Computed values

Compound, Symmetry, Functional, Result
CaCu2F12, P-4m2, r²SCAN+rVV10, quadrupole coupling size (Cu) 5.58 MHz; highest NQR line (Cu) 2.83 MHz
CaMgAu₆, "Pmm2, No. 25", DFT-r2SCAN, quadrupole coupling size (Mg) 0.527 MHz; highest NQR line (Mg) 0.149 MHz